Compound  Symmetry  Case  Functional  Remark  Result
HF adsorbed on F-precovered (19.6 nm⁻²) Si-terminated TaSi2(10-12)  -  periodic surface cell of 1.53 square nanometres  rev-vdW-DF2  this method missed its lab check on clean surfaces; the surface itself rearranges; the layer rearranges into a lower form than its reference; the layer has a lower arrangement that the search missed; may include a further rebuilding of the surface; it binds differently on the clean surface  shift in adsorption energy vs. the clean surface (positive if weaker) -0.37 eV
silicon  -  tin-cobalt pair (Sn_Si–Co_i), charge +1, spin 1, about C2v symmetry, nucleus: Sn with 4 Si at 2.52 to 2.57 Å and 1 Co at 2.85 Å, part of the defect, 2.85 Å from the atom with the most spin  r2SCAN on HSE06 geometries  -  spin density integrated over the atom's Voronoi cell -0.013 electrons
aluminum arsenide  -  beryllium-silicon pair (Be_Al–Si_Al), charge 0, atom: Si with 4 As at 2.38 to 2.41 Å, part of the defect  r2SCAN ΔSCF  such values missed their lab check; one k-point can split like atoms by about 0.3 eV; the frozen core may make Si's shifts 10 to 20% too large  Si 2p BE shift due to initial-state effects, relative to the Si-on-Al defect at q = +1 -0.37 eV
monoclinic hafnium oxide  -  lanthanum-sulfur pair (La_Hf–S_O), charge +1, on the O site with 3 Hf at 2.04 to 2.14 Å, atom: S with 1 O at 1.72 Å, 4 Hf at 2.52 to 3.31 Å and 1 La at 3.23 Å, part of the defect  r2SCAN meta-GGA  -  S Bader charge q (ground state) -0.15 e
cleavage of SiH2I2* into SiH2I* + I* on a CoSi2(111) slab terminated by Si and pre-covered by 1.8 PF3 per nm²  -  periodic surface cell of 1.12 square nanometres  r2SCAN+rVV10//rev-vdW-DF2  not checked against measurements  surface reaction energy ΔE, each adsorbate in its own cell -1.42 eV
TiAlN2  I41/amd  interstitial Sb, an ordered alloy  optB86b-vdW on r2SCAN geometries  not checked against measurements; it pushes an atom of N off its site  solution energy of Sb relative to bulk Sb 13.86 eV
(101)-oriented alpha-cristobalite SiO2 with a silanol number of 4.9 OH/nm2 (all single silanols)  -  reaction O-AlMe2* + iPrOH → O-AlMe(OiPr)* + CH4 (co-reactant's ligand exchange; following O-H* + AlMe3 → O-AlMe2* + CH4; the grafted Al is bonded to one O and one OH of the surface), computational cell spanning 1.63 nm^2  HSE06-D3(BJ)//r2SCAN+rVV10  not checked against measurements  energy of adsorption of the unreacted species (exothermic taken as negative) -1.10 eV; net energy change from isolated reactants to isolated products -1.07 eV; ΔE_rxn (separated reactants → separated products, best site found) -1.94 eV; energy change on going from infinitely separated reactants to surface-bound products, before any desorb -1.34 eV; desorption energy of the gas-phase product 0.27 eV
InGaZnO4 (amorphous, low density, 5.24 g/cm³)  -  O atom (bonded to 2 In and 2 Zn; 3.78 Å from the defect) at an O vacancy with one H 2.6 Å away (charge -1; as H on metal; the missing O was bonded to 2 In and 2 Zn; the metals nearest to the vacant site are In at 1.6 Å, In at 2.0 Å, Zn at 2.2 Å, Zn at 2.3 Å and Ga at 3.4 Å)  LAK on r2SCAN geometries  such values missed their lab check; a learned potential made the glass; metals trap two of the electrons, and in HSE06 such forms are almost never as stable as charge +1  ¹⁷O quadrupole coupling constant (C_Q) 1.62 MHz
luzonite-type Ga3AlAs4  -  platinum replacing aluminum (Pt_Al), ordered alloy  HSE06 hybrid DFT  -  shortest Pt–As bond length, q = +1 2.40 Å; platinum displacement from the lattice site in the +1 charge state 0.23 Å; shortest Pt–As bond length, q = 0 2.40 Å; platinum displacement from the lattice site in the 0 charge state 0.21 Å; shortest Pt–As bond length, q = -1 2.42 Å; platinum displacement from the lattice site in the -1 charge state 0.00 Å
amorphous indium gallium zinc oxide with an atomic ratio of In:Ga:Zn = 1:4:1  -  O atom (bonded to 1 In, 1 Ga and 1 Zn; 3.73 Å from the defect) at an O vacancy (charge 0; the missing O was bonded to 1 In and 2 Ga; nearest metals Ga at 1.8 Å, In at 1.8 Å, Ga at 2.6 Å, Ga at 3.3 Å and Ga at 3.3 Å)  r2SCAN meta-GGA  such values missed their lab check; a learned potential made the glass  ¹⁷O quadrupole coupling constant (C_Q) -3.87 MHz; asymmetry ηQ of the quadrupole coupling tensor 0.83
hydroxylated wurtzite ZnO(0001) with 5.6 bridging OH/nm²  -  reaction O-H* + Sn(iPr)(NMe2)3 → O-Sn(iPr)(NMe2)2* + HNMe2 (first ligand exchange), 1.08 nm² simulation cell  r2SCAN+rVV10  this method missed its lab check on barriers; the path ends above the lowest product, and the step's own rise may be far lower; the polar slab has an unscreened field  energetic span δE, max(Ej − Ei) with state j after state i, desorption included 0.75 eV
N_O point defect close to the interface of amorphous Al2O3 on amorphous InGa3Zn2O8  -  6.3 Å from interface 1 in a-InGa3Zn2O8, coordinated by 1 Ga, 2 In and 1 Zn  HISS  one site in one model; shallow levels aren't counted; includes a wider rearrangement of the stack; a more oxidized form may be more stable  equilibrium charge state for EF = E_VBM of a-InGa3Zn2O8 5 e; stable charge state at the CBM of amorphous InGa3Zn2O8 -1 e